a-InGaZnO (In:Ga:Zn = 3:1:2), O atom (bonded to 2 In and 2 Zn; 3.32 Å from the defect) at an O vacancy holding one H (charge +1; as H on metal; the missing O was bonded to 3 In and 1 Ga; nearest metals In at 2.0 Å, In at 2.2 Å, In at 2.3 Å, Ga at 2.8 Å and Zn at 3.2 Å) by DFT (r2SCAN) (remark: such values missed their lab check; a learned potential made the glass; the sign means little, as η is near 1) => ¹⁷O NMR quadrupolar coupling parameter C_Q 2.58 MHz, asymmetry parameter of the nuclear quadrupole interaction 0.93
a-InGaZnO (In:Ga:Zn = 2:2:1), O atom (bonded to 4 In; 3.74 Å from the defect) at interstitial H (charge +1; as a hydroxyl; nearest metals Zn at 2.5 Å, Zn at 2.6 Å, Ga at 2.7 Å, In at 2.7 Å and In at 2.9 Å) by LAK on r2SCAN geometries (remark: such values missed their lab check; a learned potential made the glass) => ¹⁷O NMR quadrupolar coupling parameter C_Q -2.00 MHz